Simulation summary

Formula	Space group	Case	Method	Remark	Result
interstitially incorporated Ir in amorphous HfAl2O5	-	charge +1, mean over cells	r2SCAN+rVV10 on r2SCAN geometries	not checked against measurements; a learned potential made the glass; may be too low, as a lower state was found; a lower path may be missing; an electronic state is unsure	ΔE‡ for 10 Å migration from the lowest-energy site 4.08 eV
gaseous Co(EtCp)(OH)⁺	-	singlet, cation of: (ethylcyclopentadienyl)(hydroxo)cobalt	ωB97X-D3(BJ)	a ground state's spin is unsure	Hirshfeld atomic charge of Co 0.39 e; Hirshfeld charge of the ethylcyclopentadienyl group 0.66 e; Hirshfeld partial charge of the OH fragment -0.05 e
T-phase (P42/nmc) Hf0.5Zr0.5O2 (101) film with 6 layers of metal ions and vacuum on both sides	-	indexed on a 3.6 × 3.6 × 5.2 Å cell, Hf and Zr in alternate planes, bare, doped with 1 Ta for Hf and 1 N for O per 45 Å² cell, dopants in the middle layers	r2SCAN+rVV10	not checked against measurements; the doped film is only metastable	d_min(Ta–N) 1.91 angstrom; average change in bond vectors far from the dopants 0.10 angstrom
molybdenum monocarbide (MoC)	P-6m2	Ta hopping between interstitial positions	PBEsol on r2SCAN geometries	not checked against measurements	energy of the true interstitial relative to the lowest-energy configuration, in which it occupies a host site 1.15 eV
substitutional Bi on the Ti site in amorphous Ti38B25N37	-	mean over sites	r2SCAN	not checked against measurements; a learned potential made the glass; some hops differ from the host atom's; only 2 sites gave a value; sites were chosen for an easy hop of the host's atom	attractive interaction energy with a neighbouring Ti vacancy (negative if repulsive) 0.68 eV; vacancy-mechanism activation energy referenced to Ti self-diffusion, ΔEm − Eb with Eb positive for attraction -1.35 eV
bare A face of GaAs(111) reconstructed with 2×2 periodicity	-	reaction AsH2C(CH3)3(g) → AsHC(CH3)3* + H* (dissociative adsorption; AsHC(CH3)3 goes to the Ga atom and H to the As atom) at two bonded surface atoms (bare Ga and bare As), 1.66 nm² cell	HSE06-D3(BJ)//r2SCAN+rVV10	not checked against measurements	pre-reaction adsorption energy, negative when bound -0.96 eV; reaction energy relative to the separated reactants -0.79 eV
CH3CH(CH3)OH* dissociation to CH3C(CH3)OH* + H* on C6H6/Mo(110) with 1.7 C6H6 species/nm²	-	1.75 nm² cell	RPBE//rev-vdW-DF2	any barrier to entering the layer is left out	apparent activation barrier, referenced to the gas-phase reactant 1.37 eV
In-Ga-Zn oxide (amorphous, 1:4:1 metal atomic ratio)	-	O atom (bonded to 3 Ga and 1 Zn; 2.94 Å from the defect) at an O vacancy holding one H (charge +1; as H on metal; the missing O was bonded to 1 In and 3 Ga; nearest metals Ga at 1.9 Å, Ga at 2.1 Å, Ga at 2.5 Å, In at 2.5 Å and Ga at 3.2 Å)	LAK on r2SCAN geometries	such values missed their lab check; a learned potential made the glass	¹⁷O C_Q 3.02 MHz
solution-phase equilibrium C2H7NO + [Mn(C2H7NO)(H2O)4]²⁺ ⇌ [Mn(C2H7NO)2(H2O)2]²⁺ + 2 H2O (solvent: water)	-	ligand, in any protonation state: ethanolamine	LC-ωPBE-D3(BJ)/SMD//B3LYP-D4 with no outer waters	the same calculation in ωB97M-V/SMD missed its lab check; the method's mean absolute error on like measurements is 10.4 log units	lg K for complex formation at 25 °C 5.5
bare α-quartz SiO2(0001) closed by siloxane bridges	-	etch step (*O)2SiF2 + HF(g) + H2O(g) → (*O)SiF3 + *OH + H2O(g) (HF breaking the Si-O back bond, with H2O as the proton's relay; once the site has reacted with 2 HF), 1.44 nm² cell	HSE06-D3(BJ)//r2SCAN+rVV10	one edge is a state of the slab's back	calculated energy gap Eg of the thin slab with its surface states prior to the reaction 7.52 eV; E_HOMO (slab, before reaction, vs. vacuum) -9.76 eV; E_LUMO (slab, before reaction, vs. vacuum) -2.25 eV; calculated transition-state bandgap of the thin slab with surface states 7.16 eV; calculated thin-slab E_gap incl. surface states after reaction and desorption of any volatile product 7.44 eV; slab HOMO energy vs. vacuum after reaction, with any gas-phase product removed -9.56 eV
hydroxylated m-HfO2(-111) (2.3 terminal OH and 2.3 μ-OH per nm²)	-	band of the antisymmetric Hf-O stretch of O bonded to two Hf and Mo (one mode per cell) at the reacting site before the step O-MoF5* + H2O → O-MoF4(OH)* + HF (earlier: MoF6 binds at O-H and loses F as HF), 1.3 nm² cell	PBEsol	not checked against measurements; other bonds also changed, which the equation doesn't show; rough, from few k-points	IR band intensity per simulation cell (sum over both field directions parallel to the surface) 65 km/mol
gaseous TiF4(OMe2)	-	name: (dimethyl ether)tetrafluorotitanium	G0W0@ωB97X-D3(BJ)//ωB97X-D3(BJ)	not checked against measurements	electron binding energy of occupied level 13, numbered downward from the highest with degenerate levels taken together 18.0 eV; electron binding energy of occupied level 14, numbered downward from the highest with degenerate levels taken together 22.5 eV; electron binding energy of occupied level 15, numbered downward from the highest with degenerate levels taken together 24.7 eV; electron binding energy of occupied level 16, numbered downward from the highest with degenerate levels taken together 33.3 eV; electron binding energy of occupied level 17, numbered downward from the highest with degenerate levels taken together 35.8 eV
a-GaZnO (Ga:Zn = 1:5)	-	O atom (bonded to 1 Ga and 3 Zn; 3.52 Å from the defect) at an O vacancy (charge +2; the missing O was bonded to 4 Zn; nearest metals Zn at 1.6 Å, Zn at 1.9 Å, Zn at 2.2 Å, Zn at 2.5 Å and Zn at 3.1 Å)	r2SCAN	such values missed their lab check; a learned potential made the glass; includes a lasting rearrangement of the glass	¹⁷O C_Q -2.40 MHz; electric-field-gradient (EFG) asymmetry η 0.08
Mo substituting for one N atom 0.8 Å below the N-terminated (10-11) surface of TaN in the ε phase	-	Mo relaxes off the site	RPBE on rescaled rev-vdW-DF2 geometries	the same calculation in rev-vdW-DF2 missed its lab check on pure metals; reference state: metastable, as a structure with a displaced host atom lies over 1 eV lower	ΔE_seg (this site minus the equivalent site at 4.8 Å depth) -5.86 eV
ZB indium phosphide	-	In-on-P antisite (InP), charge +3, spin 1/2, about Cs symmetry	r2SCAN on HSE06 geometries	this charge is never the stable one	combined contribution of all indium atoms to the net spin magnetisation 0.61 electrons; combined contribution of all phosphorus atoms to the net spin magnetisation 0.39 electrons
pristine TiN (100) facet	-	O atom (in C4H10O3P; bonded to P, and to Ti of the surface; one of 2 alike) of reacted BuPO3H2 (split into C4H10O3P (on Ti) and H (on Ti)), coverage 0.56 per nm²	PBEsol ΔSCF on r2SCAN+rVV10 geometries	its lab check passed, but had no case like this; other products may be lower	O 1s binding energy (referenced to the Fermi level, calibrated to one measured line) 531.48 eV
alpha-gallium nitride	-	Li–Sc complex (LiGa–ScGa), net spin 3 μB at charge +1 and 2 μB at charge 0	HISS	the same atoms are lower as another defect; the spin is unsure; such values missed their lab check	E(q = +1, Req of q = 0) − E(q = +1, Req of q = +1) 0.76 eV; Huang–Rhys factor on the q = +1 potential energy surface, starting from the q = 0 structure 19; effective phonon energy at charge +1, +1/0 configuration coordinate 36 meV; E(q = 0, Req of q = +1) − E(q = 0, Req of q = 0) 0.88 eV; Huang–Rhys factor on the q = 0 potential energy surface, starting from the q = +1 structure 19; effective phonon energy at charge 0, +1/0 configuration coordinate 42 meV
indium gallium zinc oxide (ZnInGaO4)	R3m	Co substitutional on Zn (CoZn), ordered model, neutral, 3 unpaired electrons, 1e20 defects/cm³, averaged over directions	r2SCAN + T-matrix and Boltzmann transport	this method missed its lab check; leaves out scattering by the defect's spin or reorientation; the real, disordered material conducts heat much less well	lattice thermal conductivity κL at 300 K for a boundary mean free path of 20 nm 5.70 W/(m·K); lattice thermal conductivity κL at 300 K for a boundary mean free path of 100 nm 10.3 W/(m·K); lattice thermal conductivity κL at 300 K for a boundary mean free path of 1000 nm 17.2 W/(m·K)
rutile titanium dioxide	-	Ir substitutional on Ti (IrTi), net spin 2 μB at charge +1 and 1 μB at charge 0	HISS + one-dimensional multiphonon theory with HSE06 coupling	depends on the cell's size; other routes probably dominate; depends on where the coupling is taken; such values missed their lab check badly, and real capture can be far faster	σn (direct multiphonon, 300 K, q = +1) 7.6e-23 cm²
zero-bias (short-circuit) wurtzite GaN(0001) capacitor with two IrO2-terminated SrIrO3(001) contacts	-	8 cation planes thick, cubic perovskite SrIrO3 strained to fit the film, single domain	r2SCAN+rVV10	not checked against measurements; an electrode reconstructed; an interface reacted	normalized out-of-plane polarization P/P_bulk in the middle of the film 100 %
gaseous In(hfac)	-	name: (hexafluoroacetylacetonato)indium	G0W0@ωB97X-D3(BJ)//ωB97X-D3(BJ)	not checked against measurements	electron binding energy of occupied level 26, numbered downward from the highest with degenerate levels taken together 38.3 eV; electron binding energy of occupied level 27, numbered downward from the highest with degenerate levels taken together 41.0 eV
a-GaZnO (Ga:Zn = 1:1)	-	O atom (bonded to 1 Ga and 2 Zn at 1.82 to 1.96 Å), defect-free, quenched sample 3	r2SCAN with semicore states	such values missed their lab check; a learned potential made the glass	¹⁷O C_Q 4.88 MHz
β-silicon nitride	-	C–Mg complex (CN–MgSi), charge 0, spin 1/2, on the N site with 3 Si at a mean 1.73 Å, about C1 symmetry, nucleus: Si with 4 N at 1.71 to 1.89 Å, 2.68 Å from the atom with the most spin	HSE06	the isotropic part lacks core polarization	isotropic HFCC of ²⁹Si -18.2 MHz; anisotropic part b of the silicon-29 hyperfine interaction (where A∥ = a + 2b) -2.08 MHz
nonpolar orthorhombic Pbcn HfO2 co-doped with 3.12% Sc on the cation sublattice and 1.56% H on the anion sublattice	-	stress-free, one quasi-random Hf31ScO63H cell	PBEsol	not checked against measurements	smallest of the three pseudocubic lattice parameters 4.907 angstrom; intermediate pseudocubic lattice parameter 5.198 angstrom; largest pseudocubic lattice parameter 5.708 angstrom